Simulation summary

1. amorphous InGaZnO4 generated with a cooling rate of 270 K/ps, In atom (with a share of the trapped electrons; neighbours O at 2.09, 2.23, 2.31 and 2.59 Å; nearest metal Zn at 2.50 Å; 4.33 Å from the defect) at interstitial H (charge -1; as a hydroxyl; nearest metals Ga at 2.5 Å, Zn at 2.6 Å, Ga at 2.6 Å, In at 2.8 Å and Ga at 3.0 Å): r2SCAN ΔSCF (remark: not checked against measurements; a learned potential made the glass; metals trap two of the electrons, and in HSE06 such forms are almost never as stable as charge +1; includes a lasting rearrangement of the glass; without the cell's charged background, about 0.2 eV higher per unit of positive charge) EB(In 3d) − ⟨EB(In 3d, defect-free film)⟩ -0.41 eV